formula; space group; case; functional; result
fcc Ag; -; -2% strain applied along the [110] axis; HSE06; "density of states within about 0.2 eV of the Fermi energy 0.232 states/eV per atom; avg. Fermi velocity v_F 16.26 10⁵ m/s"
hexagonal GeCu3; P6_3/mmc, No. 194; -; HSEsol; computed band gap E_g 0.0 eV